Calculated properties

* pristine Mo(110) after an uptake of 4.8 Cl atoms nm⁻², recoil ejection of MoCl2 from the surface, MoCl$_{2}$ kicked as a unit along the outward surface normal, shared ligands included, bound by 10 Mo-Mo and 4 Cl-Mo bonds, Mo 1.82 Å below the topmost atom, 0.84 nm² supercell, T = 0 K, one 9.885 eV recoil trajectory: r²SCAN molecular dynamics force pulling the MoCl2 back (at 16.05 fs) 4.58 eV/Å, force pulling the MoCl2 back (at 33.48 fs) 4.33 eV/Å, force pulling the MoCl2 back (at 55.82 fs) 2.77 eV/Å, force pulling the MoCl2 back (at 77.63 fs) 2.22 eV/Å, force pulling the MoCl2 back (at 108.65 fs) 1.99 eV/Å, force pulling the MoCl2 back (at 148.84 fs) 1.34 eV/Å